{"compound": "amorphous InGaZnO4 of low density (5.24 g/cm³)", "system": "Ga atom (bonded to 4 O; 3.82 Å from the defect) at interstitial H (charge +1; as a hydroxyl; nearest metals Ga at 2.4 Å, In at 2.6 Å, Zn at 3.2 Å, Zn at 3.4 Å and Ga at 3.8 Å)", "method": "DFT-r2SCAN", "remark": "not checked against measurements; a learned potential made the glass; the structure isn't a minimum in HSE06; without the cell's charged background, about 0.2 eV higher per unit of positive charge; with the core hole its sign may differ", "initial-state Ga 1s core-level binding energy shift relative to the Ga average in the defect-free film [eV]": 0.17, "Ga 1s binding energy shift without final-state effects, relative to the same atom in the absence of the defect [eV]": 0.04}
{"compound": "amorphous SiO2 with 4.1 OH groups/nm²", "system": "C atom (in a molecule with no bond to the surface; bonded to 2 H and 2 C; one of 2 alike) of intact adsorbed 3-hexyne, at a coverage of 0.69/nm²", "method": "r²SCAN on r²SCAN+rVV10 geometries", "remark": "one small patch, and a learned potential made the glass; the surface is metastable, as it has a lower form", "Bader atomic charge q(C) in the electronic ground state [e]": 0.13, "q_Bader(C) with the core hole (hole charge included) [e]": -1.09, "ΔN_Bader of the adsorbate (core-hole state minus ground state, overestimates charge transfer)": 0.05, "spread of initial-state C 1s binding-energy shifts over like sites (maximum minus minimum) [eV]": 0.14}